wurtzite GaN alloyed with Mg and Si at 8.33% and 8.33% of the cation sites, respectively, film orientation (0001), +2% biaxial strain, Ga40Mg4Si4N48 simulation cell, one quasi-random structure | r2SCAN+rVV10 | average Bader charge of Ga: 1.66 e | average Bader charge of Mg: 1.70 e | average Bader charge of Si: 3.12 e | average Bader charge of N: -1.78 e